At the DFT-r2SCAN level, Ag2TiF8 (P-3m1) shows a lattice constant a of 6.534 Å, a lattice constant c of 4.144 Å, a density of 4.505 g/cm³, a mean distance to the nearest neighbour of 1.946 Å and a mean distance from Ag to its 5 nearest neighbours of 2.150 Å. According to HISS, CsInBr3 (Fm-3m) has a calculated band gap of 1.85 eV.